Calculated properties

formula & symmetry & case & functional & result & experimental value \\
\hline
L12 Mn₃Ge & - & - & r2SCAN+rVV10 & total magnetic moment per atom 2.34 μB per atom & Mn3Ge (D0_22, I4/mmm): saturation moment per atom 0.23 μB (298 K, composition Mn3.4Ge) \\
C₆H₄ClNO₂ & P1, no. 1 & at a pressure of 2 GPa & rVV10 & lowest optical phonon frequency at Γ (imaginary shown as negative) 80.32 1/cm & - \\
hafnium zirconium aluminum nitride HfZrAl₂N₄ & R3m, no. 160 & - & N12 & calculated bandgap energy 0.00 eV & - \\
B1 NbC & - & biaxial ε_∥ = -1.6%, (110) plane & r2SCAN & density of states N(E) averaged over approximately E_F ± 0.2 eV 0.344 states/eV per atom; avg. Fermi velocity v_F 8.511 10⁵ m/s; ΔE vs. the undeformed cell 11.85 meV/atom; mean biaxial stress (tension positive) -10.96 GPa & - \\